Computed values

Crystal & System & Method & Remark & Result \\
\hline
reaction CH$_{3}$C(O)OOH + GeHF$_{2}$(GeH$_{3}$) → CH$_{3}$COOH + GeHF$_{2}$(OGeH$_{3}$) in aqueous solution & 1 M undissociated species in pure water, implicit solvent only & ωB97M-V/SMD//B3LYP-D4 & checked against only a few measurements & reaction free energy at 25 °C -370.1 kJ/mol; electronic energy of reaction -376.0 kJ/mol \\
Al(CH$_{3}$)ClF on the γ-TiAl(110) surface terminated by Al & - & detailed balance with unit sticking on rev-vdW-DF2 & this method missed its lab check on binding energies & log₁₀ of the desorption rate coefficient in s⁻¹ at 200 °C -1.0; log₁₀ of the desorption rate coefficient in s⁻¹ at 300 °C 2.2; log₁₀ of the desorption rate coefficient in s⁻¹ at 400 °C 4.4 \\
gas-phase DEA channel HSCH$_{2}$CH$_{2}$SH + e⁻ → CH$_{2}$CH$_{2}$SH + SH⁻ & parent molecule: 1,2-ethanedithiol & CCSD(T)//ωB97X-D3(BJ) & not checked against measurements & 0 K thermochemical limit for the reaction 0.86 eV \\
F at the Σ11 (113)[1$\bar{1}$0] symmetric tilt grain boundary of fcc Rh & solute concentration at the boundary of 1 atom/0.84 nm² & RPBE & only its sign in r2SCAN was checked against measurements & solute-induced change in the work of separation per solute atom in the Rice-Wang model, solute staying where cleavage leaves it (negative = embrittling) -2.52 eV \\